We ran r²SCAN-D4/SMD//B3LYP-D4 on Ta-N cleavage by aqueous HF2⁻ etchant on surface-oxidized Ta nitride (surface cluster model TaO(OH)2-NHTaO(OH)2) (3 additional explicit water molecules, 1 M etchant, pathway in which the metal first binds the incoming group) (remark: this method missed its lab check; includes the metal's uptake of water; the metal may hold too few waters; forms with a further bridge, which can be much lower, were left out) and found that its Gibbs energy ΔG of the post-reactive complex relative to the reactants at infinite separation (25 °C) is -242.4 kJ/mol.
When acidic Zr–N hydrolysis of Zr(OH)3-NHZr(OH)3 (oxidized Zr nitride surface cluster) with H3O⁺(aq) (explicit solvation by 3 extra waters, 1 molar etchant, hydrolytic mechanism) is calculated with PBE0-D3(BJ)/SMD//B3LYP-D4 (remark: this method missed its lab check; includes the metal's uptake of water; the metal may hold too few waters; forms with a further bridge, which can be much lower, were left out), the Gibbs energy ΔG of the post-reactive complex relative to the reactants at infinite separation (25 °C) is -200.7 kJ/mol.
We ran r²SCAN-D4/SMD//B3LYP-D4 on the silicon nitride wet-etch step in which two HF molecules cleave the Si-N bond of the model cluster Si(NH2)2(OH)-N(SiH3)2 in water (associative mechanism, 3 additional explicit waters, preformed etchant complex at 1 mol/L) (remark: this method missed its lab check) and found that its Gibbs energy ΔG of the post-reactive complex relative to the reactants at infinite separation (25 °C) is -137.8 kJ/mol.
When Si nitride Si-N bond cleavage by HF2⁻ (Si(OH)3-NHSiH3 cluster, aqueous phase) (extra explicit waters: 4, etchant: 1 M, mechanism: associative) is calculated with ωB97M-V/SMD//B3LYP-D4 (remark: this method missed its lab check), the Gibbs energy ΔG of the post-reactive complex relative to the reactants at infinite separation (25 °C) is -35.1 kJ/mol.